Calculated properties

Q: What does r2SCAN+U give for monoclinic CrNbMoO6 (C2/c, #15)?
A: The first-order pressure coefficient of the electronic gap is -5.1 meV/GPa, the computed change in band gap per unit volumetric strain is 1.14 eV, the computed volume deformation potential of the minimum direct band gap is 0.55 eV, the d ln μ/d ln V of the magnetic moment μ is 0.23 and the bulk modulus is 222 GPa.

Task: estimate the r2SCAN+U result for orthorhombic iron(III) tellurite (Pnma, #62).
Answer: hull distance 5 meV per atom, ρ 5.27 g/cm^3 and formation enthalpy with spin-orbit coupling -1.336 eV atom⁻¹

Q: What does hybrid DFT (HSE06) give for monoclinic BaSnTe2 (P21/c, #14)?
A: The computed smallest direct gap is 1.98 eV, the computed SOC-corrected band gap is 1.80 eV and the computed direct gap E_g,dir with spin-orbit coupling included is 1.89 eV.

Task: estimate the DFT (r2SCAN) result for Sn2P2S6 (Pc).
Answer: bulk elastic modulus 15 GPa

Q: What does r2SCAN+rVV10 give for C18H14HgN4S2 (P-1)?
A: The ⟨q_Bader⟩(Hg) is 0.75 e, the ⟨q_Bader⟩(C) is 0.16 e, the ⟨q_Bader⟩(N) is -1.30 e, the ⟨q_Bader⟩(H) is 0.13 e and the ⟨q_Bader⟩(S) is -0.11 e.

Q: What does DFT (r2SCAN) give for cubic HfPtCuAl (F-43m, #216)?
A: The interband ε_2 at 0.5 eV is 0.09, the interband ε_2 at 0.75 eV is 0.19, the interband ε_2 at 1 eV is 15, the interband ε_2 at 1.25 eV is 41, the interband ε_2 at 1.5 eV is 37 and the interband ε_2 at 2 eV is 16.

Q: What does DFT (r2SCAN) give for hexagonal TiPtZn (P63/mmc, #194)?
A: The total magnetic moment per atom is 0.00 μB/atom.

Q: What does DFT (r2SCAN) give for tetragonal Sr5AuIn4 (P4/mmm, #123)?
A: The average Bader volume per Sr atom is 21.4 Å^3, the average Bader volume per Au atom is 39.5 Å^3 and the average Bader volume per In atom is 43.8 Å^3.